Simulation summary

At the DFT (r2SCAN) level, TcNaCsF6 (P-31c, no. 163) shows a magnetization of 0.19 T.